Simulation summary

r2SCAN+rVV10 run on Cs2HgZn2SiTe6 (C2/c) finished: density = 5.32 g/cm³, energy above competing phases = 13 meV/atom, cohesive energy = 2.75 eV/atom
DFT (r2SCAN) run on HgMg2Bi2SrNa6O12 (P2) finished: bulk modulus = 85 GPa
DFT (r2SCAN) run on Mn-Co-Al compound MnCo2Al3 (P-3m1) finished: energy of formation = -0.40 eV per atom
DFT (r2SCAN) run on erbium cobalt boride ErCoB2 (Pnma) finished: density = 9.26 g/cm³, energy above competing phases = 58 meV/atom